DFT results

LDA gives tetragonal AlNiTi₄ [I422] a formation energy of -0.18 eV/atom.

rev-vdW-DF2 gives 1T-hafnium diselenide (external pressure of 1 GPa) (remark: without LO-TO splitting) a highest zone-center phonon frequency of 218 cm-1.

PET-OMat-S (machine-learned potential) predicts that orthorhombic Ti₃W₅ [Cmmm] (remark: without LO-TO splitting) has a highest zone-center phonon frequency of 266 cm-1.

r2SCAN gives tetragonal Al₅CoNi₄ [P4/mmm] a phonon-limited resistivity at 300 K of 7.7 μΩ cm.